Simulation summary

| crystal | space group | case | theory | total magnetic moment per atom [Bohr magnetons per atom] |
|---|---|---|---|---|
| FeNi$_{2}$Cu | R3m | - | DFT-PBEsol | 0.8 |
| Fe$_{3}$Au$_{3}$O$_{8}$ | R32 | (0001) in-plane biaxial strain of -3%, no out-of-plane cell relaxation | DFT-PBE | 0.5 |
| RuVNi$_{2}$Si$_{8}$ | P4/mmm | - | DFT-PBE | 0.1 |
| HfVGeO6 | P3m1 | at 10 GPa | r²SCAN+rVV10 | 0.1 |